Compound; Symmetry; Method; Remark; Result; measured
MgKSb; No. 129; r2SCAN meta-GGA; -; "optical permittivity ε_opt 6.56; lowest optical phonon frequency ω_opt(Γ) 80 1/cm; ω_max(Γ) with LO–TO splitting 272 1/cm; polar coupling factor 1/ε(∞) − 1/ε(0) 0.0618"; -
ZnO; Pm-3n; HSE06, on the structure from r2SCAN, of the electrons alone, at long wavelengths; -; "refractive index n (HSE06) 1.774; Δn (HSE06) 0.000"; ZnO (zincite, P63mc): refractive index = 2.013 (at 589 nm), size of the birefringence = 0.016 (at 589 nm, natural crystal, 99.63% ZnO)
Ba3GeO; R-3c; r2SCAN meta-GGA; -; volume per atom 31.0 Å³ per atom; -
Ti2Ni3Li4O9; No. 12; r2SCAN+U; the magnetic order is undecided; "largest atom-resolved magnetic moment 1.68 μB; magnetisation μ0M 0.44 T; energy gain of the FM state over the most stable alternative spin configuration 0.0 meV per magnetic atom"; -